Computed values

[HSE06 hybrid DFT] MgTi3C (Pm-3m): calculated bandgap energy = 0.00 eV
[DFT (PBEsol)] Ti₆Zn₂C (P6̄2m, No. 189) (remark: without LO-TO splitting): ω_max(Γ) = 598 cm-1
[SevenNet-0 (machine-learned potential)] ordered SnS₀.₄Te₀.₆ (Cm, No. 8), +1% biaxial strain in the (001) plane (remark: doubtful: it relaxed to a cell whose proportions differ from the given one's by over 8%): wavenumber of the lowest-lying optical phonon at the Brillouin zone centre (negative if imaginary) = 27.78 cm-1
[MACE-MPA-0 (machine-learned potential)] Lu3AgO6 (P2/m): wavenumber of the lowest-lying optical phonon at the Brillouin zone centre (negative if imaginary) = -147.1 cm-1
[r2SCAN meta-GGA] ordered Fe₃Sn₀.₅Ge₀.₅ (P4/mmm, No. 123): DOS within ~0.2 eV of EF = 0.393 states/eV per atom, spin polarization P close to the Fermi level = -9.86 %, maximum spin magnetic moment on a single atom = 2.786 Bohr magnetons
[PBEsol+DMFT] KVF2Cl2 (P4/mmm): maximum dynamically screened moment of a d shell in the paramagnetic state = 1.984 Bohr magnetons, largest instantaneous d-shell moment m_inst = 2.134 Bohr magnetons
[PET-OMAD-S (machine-learned potential)] GeSiC (Imm2, No. 44), +3% uniaxial strain along [100], other dimensions held: wavenumber of the lowest-lying optical phonon at the Brillouin zone centre (negative if imaginary) = 130.9 cm-1
[HSE06 hybrid DFT] chalcopyrite MgGeAs₂: calculated bandgap energy = 1.54 eV
[GW (G0W0 from r2SCAN)] In₃GaP₃As (Cm, No. 8), +1.2% biaxial strain in the (001) plane: calculated lowest direct bandgap = 1.022 eV
[HSE06 hybrid DFT] Zn₄OTe₃ (P4̄3m, No. 215), +1.5% biaxial strain in the (001) plane: wavenumber of the lowest-lying optical phonon at the Brillouin zone centre (negative if imaginary) = 60.97 cm-1
[r2SCAN+rVV10] ordered MoS₀.₂₅Te₁.₇₅ (P3m1, No. 156), -3% uniaxial strain along [0001]: calculated bandgap energy = 0.00 eV
[rev-vdW-DF2] NbW3 (Immm), at 8 GPa: DOS within ~0.2 eV of EF = 0.387 states/eV per atom, avg. Fermi velocity vF = 7.968 10⁵ m/s
[AM05] CaMg₂P₂O₈ (P3̄, No. 147): calculated lowest direct bandgap = 5.106 eV
[DFT (PBEsol)] Hf₂TiZr₆Ag₃ (Cmmm, No. 65), -1.5% biaxial strain in the (001) plane (remark: without LO-TO splitting): ω_max(Γ) = 212 cm-1
[evGW0@r2SCAN] AlB₄N₅ (I4̄m2, No. 119), +1% uniaxial strain along [110]: calculated lowest direct bandgap = 5.279 eV
[HSE06 hybrid DFT] HfNbTi₂N₂ (Pm, No. 6), on the lattice of HfZrTi2N2: calculated bandgap energy = 0.00 eV
[DFT (PBEsol)] purple plague (AuAl₂) (Fm3̄m, No. 225), +2.4% biaxial strain in the (001) plane, other dimensions held: DOS within ~0.2 eV of EF = 0.313 states/eV per atom, avg. Fermi velocity vF = 10.76 10⁵ m/s, E_strain = 14.96 meV/atom, average in-plane stress (tensile positive) = 5.254 GPa
[DFT (PBEsol)] VAl₃ (Pm3̄m, No. 221), at 12 GPa (remark: without LO-TO splitting): ω_max(Γ) = 421 cm-1
[PET-MAD-S 1.6 (machine-learned potential)] ordered MoSi₀.₇₅Ge₀.₂₅ (C2/m, No. 12) (remark: without LO-TO splitting): ω_max(Γ) = 445 cm-1
[DFT (PBEsol)] Hg₃Te₂Cl₂ (I2₁3, No. 199) (remark: without LO-TO splitting): ω_max(Γ) = 182 cm-1
[r2SCANh] Mg₃Ga₂O₆ (R3m, No. 160), -2.4% biaxial strain in the (0001) plane: calculated lowest direct bandgap = 4.519 eV
[rVV10] HfZrTiSe6 (P312), at 1 GPa: DOS within ~0.2 eV of EF = 0.178 states/eV per atom
[HSE06 hybrid DFT] stannite-type Ag₂ZnSnS₄: calculated bandgap energy = 1.40 eV
[DFT (PBEsol)] La₃Tl₃S₃TeSe₂ (Cm, No. 8), +3.6% shear strain between [100] and [010]: E_strain = 2.822 meV/atom, shear stress σs = 0.828 GPa